* Pd(111) on top of Sr-terminated SrHfO3(010) (orthorhombic perovskite type): r²SCAN+rVV10 spacing 2.35 Å
* Ir(001) on top of ZrO2(001) (tetragonal zirconia structure): r²SCAN+rVV10 spacing 1.64 Å